[PBE+D3(BJ)] Pt3TeS3Se2 in Cm, neutral S antisite on the Se site (site 1 of 2), 27-atom host supercell, chemical potentials taken from the elemental phases: formation energy E_f = -0.07 eV
[LDA] MnNi2Ge2(001) in Cmcm, film thickness 9.6 Å (remark: doubtful): surface energy = 0.88 J/m²
[PBEsol] TiCrSb2, film with its surfaces parallel to the (10-10) planes, with a thickness of about 14 Å: magnetic moment = 0.62 Bohr magnetons per atom
[r2SCAN] titanium aluminum carbide 312 MAX phase: DOS near EF (about ±0.4 eV) = 0.297 states/eV per atom
[WC] ordered NbAs0.5P0.5(010) in Imm2, film thickness 5.1 Å: DOS near EF (about ±0.2 eV) = 0.915 states/eV per atom
[HSEsol] W3MoSe4Te4 in Cm, neutral Se interstitial, 24-atom cell (remark: doubtful): net μ_spin per cell = 0.000 Bohr magnetons
[r²SCAN+rVV10] ordered PtGe0.5Si0.5, film with its surfaces parallel to the (001) planes, around 7 Å in thickness, indices relative to the ordered structure's axes: computed VBM–CBM gap = 0.00 eV
[PBE] In4AlP5 in R3m, (11-20) surface, 8.3 Å film: ionization potential = 5.36 eV
[LDA] calcium zirconate(11-20) in P3m1, film thickness 7.1 Å: average nearest-neighbour interatomic distance = 2.037 Å, vertical distance between the film's topmost and bottommost nuclei = 6.028 Å, shortest interatomic distance = 1.966 Å
[r2SCAN] germanium diselenide in P-3m1 (remark: doubtful: it includes the strain energy of another functional's geometry): formation energy from the elements = -0.15 eV atom⁻¹ [lab value: GeSe2 (phase not stated): formation enthalpy -93.2 kJ/mol (298.15 K)]
[LAK] MgCdAl2In2S8 in Imm2 (remark: doubtful: it includes the strain energy of another functional's geometry): formation energy from the elements = -1.13 eV atom⁻¹
[r2SCAN] Ta2W2TiC5 in I4/mmm, (110) surface, 8.8 Å film: DOS near EF (about ±0.2 eV) = 0.422 states/eV per atom
[PBEsol] GaAl2PAs2(11-20) in P3m1, film thickness 5.9 Å: CBM depth below vacuum = 5.09 eV
[r2SCAN] chalcopyrite silver gallium sulfide(110) in I-42d, film thickness 8.2 Å: computed VBM–CBM gap = 2.14 eV [lab value: bulk AgGaS2 (chalcopyrite, I-42d): band gap 2.55 eV]
[vdW-DF2] GeSiO4 in C2221, (110) surface, 5.1 Å film: CBM depth below vacuum = 4.66 eV
[RPBE] β-germanium nitride, O atom occupying a N lattice site (site 1 of 2), with 6.25% oxygen: computed largest gap near EF = 1.630 eV, computed E_LUMO − E_HOMO = 0.000 eV
[WC] Si3GeSn2(11-20) in P3m1, H-terminated 4.1 Å slab: ionization potential = 4.93 eV
[LDA] Sn2S2SeTe in P3m1, (0001) biaxial strain ε∥ = +1%, ordered-cell indexing: DOS near EF (about ±0.4 eV) = 0.247 states/eV per atom
[PBE] Pt3Pd2Ni3Si4 in Pm, Ga atom occupying a Si lattice site (next to 2 Ni, 1 Pd and 4 Pt), 1 of 8 replaced: DOS near EF (about ±0.4 eV) = 0.249 states/eV per atom
[LDA] SrCd in Pm-3m: DOS near EF (about ±0.4 eV) = 0.665 states/eV per atom
[PBEsol] rock-salt PbTe in Fm-3m, Sb substituting for Te, 1 in 16 (remark: doubtful: it includes the strain energy of another functional's geometry): energy of substitution = 1.31 eV
[LAK] La2Zn6Ge3 in P-62m: computed VBM–CBM gap = 0.00 eV
[PBEsol] fcc copper(111), film thickness 12.4 Å: computed VBM–CBM gap = 0.00 eV [lab value: bulk Cu (Fm-3m): band gap 0 eV (a metal, no gap)]
[r2SCAN] marcasite-type RuTe2 in Pnnm, (010) surface, 16.0 Å film (remark: doubtful: the gap is so narrow that the bands may be crossed or inverted): computed minimum direct energy gap = 0.336 eV